Relaxed structures from a DFT study of acetic acid adsorbed on fluorinated MgO(111), with 13.1 bridging F per nm²

They can include metastable forms and reference structures, such as a clean host or a free molecule. Learned potentials proposed many of the starting structures, and made any amorphous part.

A slab (C2F24H4Mg36O26), relaxed in r2SCAN+rVV10 with the first 24 atoms held:
92
Lattice="10.2758 0 0 -5.1379 8.8991 0 0 0 28" pbc="T T F"
F 3.424 0.003 5
F 8.561 0.003 5
F 0.855 1.486 5
F 5.992 1.486 5
F -1.715 2.969 5
F 3.424 2.969 5
F 0.855 4.452 5
F 5.992 4.452 5
F -1.714 5.936 5
F 3.424 5.936 5
F -4.283 7.419 5
F 0.855 7.419 5
Mg -0.002 0.003 5.961
Mg 5.136 0.003 5.961
Mg 2.567 1.486 5.961
Mg 7.705 1.486 5.961
Mg -0.002 2.969 5.961
Mg 5.136 2.969 5.961
Mg -2.571 4.452 5.961
Mg 2.567 4.452 5.961
Mg -0.002 5.936 5.961
Mg 5.136 5.936 5.961
Mg -2.571 7.419 5.961
Mg 2.567 7.419 5.961
O 1.711 0.003 7.176
O 6.849 0.003 7.177
O -0.858 1.486 7.176
O 4.28 1.485 7.178
O 1.711 2.969 7.177
O 6.849 2.969 7.176
O -0.858 4.453 7.176
O 4.279 4.452 7.177
O 1.71 5.936 7.177
O 6.848 5.935 7.176
O -0.858 7.419 7.177
O 4.279 7.419 7.177
Mg 3.423 0.004 8.392
Mg 8.562 0.003 8.387
Mg 0.856 1.486 8.389
Mg 5.991 1.485 8.39
Mg -1.714 2.969 8.385
Mg 3.424 2.967 8.391
Mg 0.855 4.451 8.387
Mg 5.991 4.453 8.386
Mg -1.715 5.936 8.386
Mg 3.423 5.935 8.387
Mg -4.283 7.419 8.388
Mg 0.854 7.42 8.388
O -0.002 0.002 9.597
O 5.139 0.001 9.604
O 2.566 1.487 9.601
O 7.707 1.487 9.596
O -0.003 2.971 9.6
O 5.136 2.97 9.6
O -2.57 4.452 9.598
O 2.566 4.453 9.599
O -0.001 5.936 9.601
O 5.135 5.934 9.6
O -2.572 7.415 9.596
O 2.565 7.418 9.601
Mg 1.707 0.002 10.82
Mg 6.853 0.002 10.817
Mg -0.858 1.486 10.813
Mg 4.276 1.484 10.835
Mg 1.712 2.968 10.82
Mg 6.85 2.974 10.8
Mg -0.858 4.451 10.812
Mg 4.28 4.453 10.815
Mg -3.427 5.936 10.815
Mg 1.712 5.933 10.808
Mg -0.862 7.417 10.813
Mg 4.281 7.418 10.815
F 8.566 0.003 11.768
F 0.849 1.488 11.774
F 6.006 1.496 11.765
F 3.424 2.978 11.776
F 8.557 2.97 11.779
F 5.995 4.449 11.778
F 0.853 4.456 11.778
F -1.713 5.931 11.777
F 3.42 5.936 11.777
F 0.854 7.412 11.791
F 5.99 7.414 11.775
F -1.722 8.89 11.758
H 1.093 8.065 14.111
H 7.378 2.401 14.197
O 1.593 8.868 14.32
O 4.635 0.765 14.365
C 5.819 0.958 14.472
H 5.771 3.076 14.616
C 6.473 2.266 14.789
H 6.768 2.266 15.841

A slab (C2F24H4Mg36O26), relaxed in r2SCAN+rVV10 with the first 24 atoms held:
92
Lattice="10.2758 0 0 -5.1379 8.8991 0 0 0 28" pbc="T T F"
F 3.424 0.003 5
F 8.561 0.003 5
F 0.855 1.486 5
F 5.992 1.486 5
F -1.715 2.969 5
F 3.424 2.969 5
F 0.855 4.452 5
F 5.992 4.452 5
F -1.714 5.936 5
F 3.424 5.936 5
F -4.283 7.419 5
F 0.855 7.419 5
Mg -0.002 0.003 5.961
Mg 5.136 0.003 5.961
Mg 2.567 1.486 5.961
Mg 7.705 1.486 5.961
Mg -0.002 2.969 5.961
Mg 5.136 2.969 5.961
Mg -2.571 4.452 5.961
Mg 2.567 4.452 5.961
Mg -0.002 5.936 5.961
Mg 5.136 5.936 5.961
Mg -2.571 7.419 5.961
Mg 2.567 7.419 5.961
O 1.711 0.003 7.179
O 6.849 0.003 7.175
O -0.858 1.486 7.177
O 4.279 1.486 7.178
O 1.711 2.969 7.177
O 6.848 2.969 7.176
O -0.858 4.452 7.176
O 4.279 4.452 7.176
O -3.427 5.936 7.177
O 1.711 5.936 7.176
O -0.859 7.419 7.178
O 4.281 7.42 7.177
Mg 3.422 0.002 8.396
Mg 8.561 0.002 8.385
Mg 0.857 1.483 8.39
Mg 5.992 1.485 8.388
Mg -1.715 2.971 8.384
Mg 3.424 2.968 8.387
Mg 0.854 4.454 8.385
Mg 5.992 4.453 8.388
Mg -1.715 5.937 8.39
Mg 3.424 5.935 8.386
Mg -4.281 7.421 8.394
Mg 0.853 7.42 8.388
O 0.001 0.007 9.606
O 5.141 0.003 9.597
O 2.562 1.488 9.608
O 7.705 1.487 9.596
O -0.002 2.969 9.598
O 5.136 2.97 9.6
O 2.567 4.454 9.597
O 7.705 4.45 9.6
O 0 5.934 9.6
O 5.134 5.934 9.597
O -2.572 7.418 9.606
O 2.568 7.419 9.598
Mg 6.847 0.003 10.817
Mg 4.284 1.489 10.818
Mg 9.408 1.485 10.794
Mg 1.715 2.975 10.801
Mg 6.85 2.97 10.816
Mg -0.858 4.452 10.813
Mg 4.281 4.454 10.814
Mg -3.427 5.936 10.82
Mg 1.71 5.935 10.813
Mg -0.856 7.417 10.823
Mg 4.274 7.418 10.806
Mg -3.422 8.898 10.856
F 3.447 0.007 11.758
F 8.564 0.004 11.771
F 0.836 1.511 11.794
F 5.998 1.489 11.775
F -1.708 2.964 11.776
F 3.419 2.975 11.776
F 0.856 4.447 11.777
F 5.992 4.451 11.778
F -1.713 5.928 11.775
F 3.422 5.935 11.777
F 0.861 7.415 11.776
F 5.97 7.406 11.771
H 0.359 1.383 13.772
O -3.268 8.648 14.195
O -0.063 0.85 14.465
C -4.343 8.743 14.735
H 4.49 7.306 15.331
C 5.373 7.795 15.747
H 6.119 7.051 16.007
H 5.049 8.339 16.634

A slab (C2F24H4Mg36O26), relaxed in r2SCAN+rVV10 with the first 24 atoms held:
92
Lattice="10.2758 0 0 -5.1379 8.8991 0 0 0 28" pbc="T T F"
F 3.424 0.003 5
F 8.561 0.003 5
F 0.855 1.486 5
F 5.992 1.486 5
F -1.715 2.969 5
F 3.424 2.969 5
F 0.855 4.452 5
F 5.992 4.452 5
F -1.714 5.936 5
F 3.424 5.936 5
F -4.283 7.419 5
F 0.855 7.419 5
Mg -0.002 0.003 5.961
Mg 5.136 0.003 5.961
Mg 2.567 1.486 5.961
Mg 7.705 1.486 5.961
Mg -0.002 2.969 5.961
Mg 5.136 2.969 5.961
Mg -2.571 4.452 5.961
Mg 2.567 4.452 5.961
Mg -0.002 5.936 5.961
Mg 5.136 5.936 5.961
Mg -2.571 7.419 5.961
Mg 2.567 7.419 5.961
O 1.71 0.003 7.176
O 6.849 0.003 7.177
O 4.28 1.486 7.177
O 9.416 1.486 7.178
O 1.712 2.969 7.175
O 6.849 2.969 7.179
O -0.859 4.452 7.178
O 4.281 4.451 7.178
O -3.427 5.935 7.178
O 1.711 5.935 7.176
O -0.858 7.418 7.176
O 4.279 7.419 7.175
Mg 3.423 0.001 8.383
Mg 8.563 0.003 8.385
Mg 0.854 1.487 8.386
Mg 5.995 1.491 8.391
Mg 3.423 2.971 8.386
Mg 8.558 2.971 8.397
Mg 0.854 4.451 8.387
Mg 5.995 4.45 8.398
Mg -1.716 5.934 8.39
Mg 3.425 5.935 8.386
Mg 0.853 7.417 8.383
Mg 5.992 7.417 8.388
O -0.003 0.003 9.598
O 5.136 0.002 9.595
O 2.566 1.485 9.595
O 7.7 1.485 9.609
O 0.003 2.969 9.595
O 5.138 2.964 9.61
O -2.57 4.453 9.607
O 2.568 4.452 9.599
O 0 5.937 9.599
O 5.133 5.94 9.595
O -2.57 7.421 9.599
O 2.567 7.418 9.595
Mg 1.712 0.002 10.813
Mg -0.853 1.482 10.812
Mg 4.269 1.486 10.792
Mg 1.709 2.97 10.815
Mg -0.856 4.455 10.82
Mg 4.274 4.454 10.814
Mg -3.426 5.939 10.821
Mg 1.71 5.936 10.813
Mg -0.858 7.42 10.812
Mg 4.281 7.417 10.815
Mg 1.716 8.892 10.79
Mg 6.852 2.976 10.873
F 3.429 0.008 11.775
F 8.554 0.001 11.775
F 5.972 1.447 11.796
F 0.86 1.483 11.775
F -1.685 2.962 11.762
F 3.424 2.962 11.775
F 0.86 4.455 11.776
F 5.972 4.475 11.761
F -1.71 5.943 11.774
F 3.418 5.939 11.775
F -4.284 7.425 11.776
F 0.857 7.427 11.775
H 5.919 1.185 13.687
O 6.969 3.156 14.11
O 6.03 1.192 14.652
C 6.656 2.348 14.951
C 6.901 2.481 16.421
H 7.384 3.431 16.629
H 7.528 1.657 16.762
H 5.956 2.41 16.961
